DFT results

TiMo [Cmmm] (-2.4% uniaxial strain along [010]) was studied in DFT-r2SCAN, where its average DOS within approximately ±0.2 eV of the Fermi level equals 1.223 states/eV per atom and its Fermi-surface average of vF equals 4.360 10⁵ m/s.
Within DFT-PBEsol, Ti2NbAl5 [Pmm2] (-3% biaxial strain in the (100) plane, other dimensions held) is found to have an average DOS within approximately ±0.2 eV of the Fermi level of 0.466 states/eV per atom.
Within DFT-PBE, Ti2PtNiSi4 [Pm] (+0.8% biaxial strain parallel to (001)) is found to have an average DOS within approximately ±0.2 eV of the Fermi level of 0.372 states/eV per atom, a strain energy per atom of 0.888 meV/atom and a half-trace of the in-plane stress tensor (compression negative) of 1.505 GPa.
Within DFT-r2SCAN, rocksalt AlAs is found to have an average DOS within approximately ±0.2 eV of the Fermi level of 0.352 states/eV per atom, a Fermi-surface average of vF of 7.249 10⁵ m/s, a polycrystalline shear modulus in the Voigt-Reuss-Hill approximation of 42.80 GPa, a Young's modulus (Voigt–Reuss–Hill average) of 110.9 GPa, an energy relative to wurtzite of 359.9 meV/atom and an isotropic Poisson ratio (VRH) of 0.295. Experiment gives AlAs (F-43m) a shear modulus of 42.4 GPa, a Young's modulus of 116 GPa and a Poisson's ratio of 0.27.
Within rev-vdW-DF2, 1T-PtSe2 [P-3m1] (+1.5% biaxial strain in the (0001) plane, other dimensions held) is found to have an average DOS within approximately ±0.2 eV of the Fermi level of 0.248 states/eV per atom, a Fermi-surface average of vF of 4.282 10⁵ m/s, a strain energy per atom of 6.469 meV/atom and a half-trace of the in-plane stress tensor (compression negative) of 3.305 GPa.
Within DFT-PBE, HfW2MoN4 [P-3m1] is found to have an average DOS within approximately ±0.2 eV of the Fermi level of 0.352 states/eV per atom.
ordered NiAs0.5Sb0.5 [P-6m2] (under 4 GPa) was studied in DFT-PBEsol, where its average DOS within approximately ±0.2 eV of the Fermi level equals 0.531 states/eV per atom and its Fermi-surface average of vF equals 5.771 10⁵ m/s.
HfSTe [P3m1] was studied in LDA (VWN), where its average DOS within approximately ±0.2 eV of the Fermi level equals 0.245 states/eV per atom and its Fermi-surface average of vF equals 4.011 10⁵ m/s.
Within DFT-PBEsol, NiAl [R-3m] is found to have an average DOS within approximately ±0.2 eV of the Fermi level of 0.392 states/eV per atom and a Fermi-surface average of vF of 6.422 10⁵ m/s.
Cs2Zn3GeAs4 [C222] was studied in DFT-PBE, where its average DOS within approximately ±0.2 eV of the Fermi level equals 0.130 states/eV per atom.
Within WC, Ta4VC5 [R-3m] is found to have an average DOS within approximately ±0.2 eV of the Fermi level of 0.382 states/eV per atom.
Within DFT-r2SCAN, NbO2 [I41/amd] is found to have an average DOS within approximately ±0.2 eV of the Fermi level of 0.240 states/eV per atom.
ordered Ba0.5Sr0.5ZrS3 [P-6m2] (keeping the BaSrTi2S6 lattice) was studied in DFT-PBEsol, where its average DOS within approximately ±0.2 eV of the Fermi level equals 0.239 states/eV per atom.
Within DFT (LDA), gamma'-MoC [P63/mmc] is found to have an average DOS within approximately ±0.2 eV of the Fermi level of 0.354 states/eV per atom.
Within DFT-r2SCAN, TaMoIrCo5 [Amm2] (+2% biaxial strain parallel to (001)) (remark: doubtful) is found to have an average DOS within approximately ±0.2 eV of the Fermi level of 0.698 states/eV per atom, a near-EF spin polarization of -14.74 % and a largest local spin magnetic moment μ_spin of 1.300 μB.
Within rSCAN, Se [Pmc21] (at 4 GPa) is found to have an average DOS within approximately ±0.2 eV of the Fermi level of 0.405 states/eV per atom.
Within r2SCAN+rVV10, CoPbH3 [Cmcm] is found to have an average DOS within approximately ±0.2 eV of the Fermi level of 0.440 states/eV per atom.
ordered Ti0.25Hf0.5Zr0.25Si [Pmmm] was studied in DFT-PBEsol, where its average DOS within approximately ±0.2 eV of the Fermi level equals 0.477 states/eV per atom.
Si4C3Ge [P3m1] was studied in DFT (LDA), where its average DOS within approximately ±0.2 eV of the Fermi level equals 0.218 states/eV per atom.
Within DFT-PBE, hexagonal close-packed Li is found to have an average DOS within approximately ±0.2 eV of the Fermi level of 0.492 states/eV per atom and a Fermi-surface average of vF of 7.642 10⁵ m/s.
Within DFT-PBE, AgCuAl4 [Cmmm] is found to have an average DOS within approximately ±0.2 eV of the Fermi level of 0.309 states/eV per atom.
Within optB86b-vdW, HfVSe4 [C2/m] is found to have an average DOS within approximately ±0.2 eV of the Fermi level of 0.509 states/eV per atom, a near-EF spin polarization of 69.19 % and a largest local spin magnetic moment μ_spin of 1.181 μB.
Within DFT (LDA), GaSe [P63/mmc] (+1% biaxial strain parallel to (11-20)) is found to have an average DOS within approximately ±0.2 eV of the Fermi level of 0.278 states/eV per atom, a strain energy per atom of 1.645 meV/atom and a half-trace of the in-plane stress tensor (compression negative) of 1.510 GPa.
Within vdW-DF-C09, Ru2Ni [P-3m1] is found to have an average DOS within approximately ±0.2 eV of the Fermi level of 1.421 states/eV per atom and a Fermi-surface average of vF of 3.643 10⁵ m/s.
Within SCAN, MoO2Se [P4/mmm] is found to have an average DOS within approximately ±0.2 eV of the Fermi level of 0.153 states/eV per atom and a Fermi-surface average of vF of 4.786 10⁵ m/s.
PtNi2 [Immm] was studied in r2SCAN+rVV10, where its average DOS within approximately ±0.2 eV of the Fermi level equals 1.126 states/eV per atom, its Fermi-surface average of vF equals 3.305 10⁵ m/s, its near-EF spin polarization equals -73.05 % and its largest local spin magnetic moment μ_spin equals 0.837 μB.
Within DFT-PBE, PbSiCSn [P3m1] is found to have an average DOS within approximately ±0.2 eV of the Fermi level of 0.296 states/eV per atom.
NdFeAuSi3 [P-6m2] was studied in DFT-PBE, where its average DOS within approximately ±0.2 eV of the Fermi level equals 1.347 states/eV per atom, its near-EF spin polarization equals 66.79 % and its largest local spin magnetic moment μ_spin equals 3.065 μB.
Within DFT-PBE, ZrWC2 [Pmm2] (-2% axial strain in the [001] direction) is found to have an average DOS within approximately ±0.2 eV of the Fermi level of 0.748 states/eV per atom, a Fermi-surface average of vF of 2.955 10⁵ m/s, a strain energy per atom of 5.769 meV/atom and a uniaxial normal stress (compression negative) of -7.764 GPa.
Within WC, Ca2LaTaN4 [I-4m2] (remark: doubtful) is found to have an average DOS within approximately ±0.2 eV of the Fermi level of 0.048 states/eV per atom.
PtPdSi2 [Pmn21] ((001) biaxial strain, ε∥ = +1.6%, ε⊥ = 0) was studied in DFT (LDA), where its average DOS within approximately ±0.2 eV of the Fermi level equals 0.232 states/eV per atom, its strain energy per atom equals 9.328 meV/atom and its half-trace of the in-plane stress tensor (compression negative) equals 6.173 GPa.
Within LAK, TaVCrC [P-3m1] is found to have an average DOS within approximately ±0.2 eV of the Fermi level of 0.547 states/eV per atom.